First-principles data

hexagonal rhenium diboride [P6_3/mmc, #194], external pressure of 16 GPa
functional: DFT-PBEsol
DOS within ~0.2 eV of E_F: 0.205 states/eV per atom
Drude plasma energy ħω_p averaged over directions: 6.378 eV
in-plane Drude plasma frequency: 4.734 eV
Drude plasma frequency for light polarized along c: 8.787 eV
⟨ρλ⟩ (orientational average): 10.35 10⁻¹⁶ Ω m²
basal-plane resistivity scaling figure of merit (ρ_0λ): 16.58 10⁻¹⁶ Ω m²

L12 LiAu3
functional: LAK
DOS within ~0.2 eV of E_F: 0.308 states/eV per atom
mean Fermi velocity ⟨v_F⟩: 9.347 10⁵ m/s